Computed values

Task: estimate the r2SCAN+U result for LiMn2FeO4 (Pmn21).
Answer: largest atomic moment 3.98 μB, magnetisation 0.60 T and lead of parallel spins over the best other order -206 meV per magnetic atom

Task: estimate the r²SCAN result for ZnMoN2 (R3m).
Answer: density 7.48 g/cm³, energy above competing phases 10 meV/atom and cohesive energy 4.60 eV/atom

Task: estimate the r2SCAN+rVV10 result for CdAu$_2$SiTe$_4$ (I222).
Answer: net moment 0.00 μB/atom

Task: estimate the GGA-PBE result for Na$_2$PdPb (F-43m).
Answer: volume 22.1 Å³/atom

Q: What does r²SCAN give for KRuO$_3$ (R-3)?
A: The largest atomic moment is 1.59 μB and the magnetisation is 0.48 T.

Task: estimate the GGA-PBE result for Mg10Si2Sb2Te3 (C2).
Answer: volume 28.8 Å³/atom

Task: estimate the r2SCAN+U result for Th3P4-type Th$_3$As$_4$.
Answer: net moment 0.00 μB/atom

Q: What does HSE give for Tb$_2$O$_2$S (P-3m1) (remark: 4f levels left out)?
A: The calculated least direct gap is 4.37 eV.

Task: estimate the r²SCAN result for Cu6InO8Cl (Fm-3m).
Answer: volume 11.8 Å³/atom

Task: estimate the r²SCAN result for Ru$_2$Ga$_3$ (I4/mmm) (no spin).
Answer: energy of formation -0.34 eV/atom

Q: What does r²SCAN give for MnNi$_6$Ge$_4$Si$_2$ (P6/mmm)?
A: The density is 7.66 g/cm³, the energy above competing phases is 77 meV/atom, the cohesive energy is 4.60 eV/atom and the states at Fermi level is 0.28 per eV per atom.

Q: What does optB86b-vdW give for Ca$_3$InTeI$_5$ (R3m)?
A: The density is 4.28 g/cm³ and the energy above competing phases is 28 meV/atom.

Task: estimate the r²SCAN result for Ba$_2$ScOsO$_6$ (I4/mmm).
Answer: net moment 0.00 μB/atom

Q: What does HSE give for Ca(OH)2 (P21/c)?
A: The calculated least direct gap is 6.40 eV.

Task: estimate the r2SCAN+U+rVV10 fit to orders, Monte Carlo result for Cr$_2$TaO$_6$ (P2$_1$).
Answer: Curie temperature by the fit to orders 334 K

Q: What does GGA-PBE give for GdMgN2 (R-3m)?
A: The net moment is 1.50 μB/atom.